{"formula": "α-quartz SiO2", "sg": "P3221", "case": "Ge on Si's site next to Hf on Si's site, charge -1, spin 1/2, about C1 symmetry, nucleus: O with 1 Si at 1.59 Å and 1 Ge at 1.81 Å, 1.81 Å from the atom with the most spin", "xc": "PBEsol on HSE06 geometries", "remark": "a lower, rearranged state exists", "¹⁷O hyperfine coupling (A_xx + A_yy + A_zz)/3 [MHz]": -54.5, "¹⁷O dipolar hyperfine coupling T (A∥ = a_iso + 2T) [MHz]": -7.30, "nuclear quadrupole coupling constant of ¹⁷O [MHz]": -5.14, "atomic spin population (Voronoi partitioning) [electrons]": 0.050}
{"formula": "hydroxylated MgO(111), with 13.1 bridging OH per nm²", "case": "reaction O-H* + ZnEt2 → O-ZnEt* + C2H6 (first ligand exchange), A_cell = 0.91 nm²", "xc": "RPBE//r2SCAN+rVV10", "remark": "r2SCAN+rVV10 missed its lab check on barriers", "E_act (adsorbed reactants → TS) [eV]": 1.02, "TS energy relative to isolated reactants [eV]": 1.45, "reverse energy barrier from the product state before desorption [eV]": 1.87, "overall energy barrier including desorption (largest rise from any state to a subsequent one) [eV]": 1.45}
{"formula": "C on O's site with added H near the interface of amorphous Al2O3 on amorphous InGaZn4O7", "case": "0.3 Å into the amorphous Al2O3 from interface 1", "xc": "HSE06", "remark": "one site in one model; a metastable level; includes a wider rearrangement of the stack; this method missed its lab check", "(+4/+3) charge transition level above the a-InGaZn4O7 VBM [eV]": 0.93}
{"formula": "glassy In2O3", "case": "In atom (neighbours O at 2.01, 2.10, 2.12 and 2.65 Å; nearest metal In at 3.09 Å; 2.46 Å from the defect) with the most spin in its sphere at an O vacancy holding one H (charge 0; as H on metal; the missing O was bonded to 4 In; nearest metals In at 2.4 Å, In at 2.5 Å, In at 2.5 Å, In at 2.5 Å and In at 2.6 Å)", "xc": "LAK on r2SCAN geometries", "remark": "not checked against measurements; a learned potential made the glass; it may ionize in a larger cell; the isotropic part lacks core polarization; this form is never the stable one in HSE06", "A_iso(¹¹⁵In) [MHz]": 3417, "A_min(¹¹⁵In) (hyperfine principal value of smallest magnitude) [MHz]": 3329, "¹¹⁵In hyperfine coupling tensor principal component (intermediate in magnitude) [MHz]": 3332, "largest-magnitude principal value of the ¹¹⁵In hyperfine tensor [MHz]": 3591}
{"formula": "gaseous 4-FC6H4NH2", "case": "name: 4-fluoroaniline", "xc": "G0W0@ωB97X-D3(BJ)//ωB97X-D3(BJ)", "remark": "not checked against measurements", "IE of occupied level 16, numbered from the top with degenerate levels merged [eV]": 20.5, "IE of occupied level 17, numbered from the top with degenerate levels merged [eV]": 23.2, "IE of occupied level 18, numbered from the top with degenerate levels merged [eV]": 23.8, "IE of occupied level 19, numbered from the top with degenerate levels merged [eV]": 26.3, "IE of occupied level 20, numbered from the top with degenerate levels merged [eV]": 28.7, "IE of occupied level 21, numbered from the top with degenerate levels merged [eV]": 37.5}
{"formula": "Mg-alloyed rock-salt CaO containing 4 Mg in place of Ca per 16 formula units", "case": "Cm structure, one quasi-random supercell, no external stress, pseudo-cubic axes a, b, c from shortest to longest", "xc": "GGA-PBEsol", "remark": "the same calculation in r2SCAN+rVV10 missed its lab check", "soft phonon frequency for polarization along a [cm-1]": 246, "wavenumber of the soft transverse optical phonon polarised along b [cm-1]": 246, "soft-mode frequency along the c axis [cm-1]": 85, "Δε_soft/ε_ion along a": 0.11, "proportion of the ionic dielectric response along b arising from the soft phonon": 0.11, "soft-mode fraction of the ionic dielectric tensor component ε_ion,cc": 0.48}
{"formula": "reaction chd* → cyclo[CH2CHCHCHCHCH]* + H* on Ru(0001) precovered with 1.9 chd per nm²", "case": "1.59 nm² cell, chd: 1,3-cyclohexadiene", "xc": "harmonic transition-state theory on RPBE//rev-vdW-DF2", "remark": "any barrier to entering the layer is left out; may be too fast, as any rise to the separated fragments isn't counted", "log10(reaction probability per collision from the gas) at 300 °C, site blocking by the layer ignored": -6.6}
{"formula": "Ge(111), with one F on each top Ge atom", "case": "etch step (*Ge)GeF3 + H2O(g) → *GeH + GeF3(OH)(g) (H2O breaking the last Ge-Ge back bond; once the site has reacted with 2 F2), 1.25 nm² cell", "xc": "HSE06-D3(BJ)//r2SCAN+rVV10", "remark": "not checked against measurements; an adsorbed atom starts beneath the surface", "reactant adsorption energy (negative if bound) [eV]": -0.61}